Calculations on H at an interstitial site in low-density amorphous InGaZnO4, ρ = 4.75 g cm⁻³ (independent structural model 3 with 168 atoms) with r2SCAN + transition-state theory (remark: a learned potential made the glass; the activation energy is too high, to judge by measurements) yield a log10 D (cm²/s) at 100 °C, q = +1 of -22.0, a log10 D (cm²/s) at 200 °C, q = +1 of -17.7, a log10 D (cm²/s) at 300 °C, q = +1 of -14.9 and a log10 D (cm²/s) at 400 °C, q = +1 of -12.8.